Computed values

Crystal, Space group, System, Method, Remark, Result, experiment
CrCoPt6, #99, "+2% biaxial strain in the (001) plane, other dimensions held", r²SCAN, -, "density of states within about 0.4 eV of the Fermi level 1.022 states/eV per atom; largest spin moment on one atom 3.354 μB; energy relative to the unstrained cell 18.04 meV/atom; mean in-plane stress, positive in tension 9.267 GPa", -
Ti3Nb3Ir2, #25, -, PBEsol+DMFT, -, largest lasting moment of a d shell in the paramagnet 0.195 μB; largest instantaneous moment of a d shell 1.734 μB; mass enhancement of the quasiparticles 1.141, -
MgTl2HfTe4, #132, -, TM, -, volume 30 Å³ per atom, -
Cr5Re2, #139, -, vdW-DF2, -, volume 13 Å³ per atom, -
AmNTe, #129, -, r2SCAN+D3(BJ), doubtful, elastic constant C11 159.4 GPa; elastic constant C12 48.33 GPa; elastic constant C13 48.36 GPa; elastic constant C33 74.92 GPa; elastic constant C44 -55.15 GPa, -
NiRu3Co2, #38, -, r²SCAN, -, longest distance from Ru to its first shell of neighbours 2.679 Å, -
La2Pt3Cd3, #38, -, r²SCAN, -, formation energy -0.7 eV per atom, -
LuInCr2O8, #164, -, r²SCAN, -, volume 17 Å³ per atom, -
Ti4SnS10, #12, "+3.6% biaxial strain in the (001) plane, other dimensions held", rev-vdW-DF2, doubtful: the gap is so narrow that the bands may be inverted, hole mass (harmonic mean over directions) 0.341 m_e, -
YZrSbO6, #163, -, MACE-MPA-0 (machine-learned potential), -, bulk modulus 131 GPa, -
sulfur dioxide (SO2), #135, -, r2SCAN+D3(BJ), -, density 2.597 g/cm³; mean distance to the nearest neighbour 1.516 Å; lattice constant a 8.275 Å; lattice constant c 4.785 Å; mean distance from the S site to its 3 nearest neighbours 1.591 Å, SO2 (phase not stated): density = 1.928 g/cm³ (82 K)
Hg3ZnSTe3, #160, +3.6% shear strain between [11-20] and [0001], SevenNet-0 (machine-learned potential), -, energy relative to the unstrained cell -4.483 meV/atom; shear stress 0.310 GPa, -